Within LDA, ordered RbCaP0.5As0.5 (space group P4mm) is found to have a cell volume per atom of 31.4 Å3/atom.
Within PET-OMAD-S (machine-learned potential), Sc3Ir2Zn (space group P4/mmm) is found to have a cell volume per atom of 16.8 Å3/atom.
VWIrAu intermetallic (space group Pmmm) was studied in r2SCAN+rVV10, where its cell volume per atom equals 14.7 Å3/atom.
Within PBEsol, ScPt6Zn intermetallic (space group P4/mmm) is found to have a cell volume per atom of 15.0 Å3/atom.
Within vdW-DF-C09, the strontium copper oxide SrCu2O3 (space group Cmmm) (at 10 GPa) is found to have a cell volume per atom of 11.9 Å3/atom.
the yttrium bismuth oxide Y2BiO2 (space group I4/mmm) (-2.4% biaxial strain in the (100) plane) was studied in PBEsol, where its cell volume per atom equals 19.1 Å3/atom.
W2Ta (space group Cmmm) was studied in r2SCAN, where its cell volume per atom equals 16.5 Å3/atom.
MgScPdNi intermetallic (space group F-43m) was studied in LDA, where its cell volume per atom equals 15.0 Å3/atom.
Within r2SCAN+D3(BJ), PtHf2S5Se (space group P3m1) is found to have a cell volume per atom of 21.5 Å3/atom.
Sb6WO12 (space group R-3) was studied in r2SCAN (remark: doubtful: two programs disagree under PBEsol), where its cell volume per atom equals 16.6 Å3/atom.
the lanthanum mercury hafnium antimonide LaHgHfSb3 (space group P2_1/m) was studied in r2SCAN+D3(BJ), where its cell volume per atom equals 27.0 Å3/atom.
the lutetium tungsten oxide LuWO4 (space group P2/c) (at 5 GPa) was studied in HSEsol, where its cell volume per atom equals 11.2 Å3/atom.
Fe2GaV intermetallic (space group Fm-3m) (-2.25% biaxial strain in the (001) plane) was studied in PET-MAD-S 1.6 (machine-learned potential), where its cell volume per atom equals 11.0 Å3/atom.
Within rev-vdW-DF2, Nb2C (space group Pnnm) is found to have a cell volume per atom of 13.9 Å3/atom.
Within r2SCAN, In4Al2P3Sb3 (space group P3m1) is found to have a cell volume per atom of 28.4 Å3/atom.
ordered Sr2SBr0.5Cl1.5 (space group Cm) was studied in optB88-vdW, where its cell volume per atom equals 29.8 Å3/atom.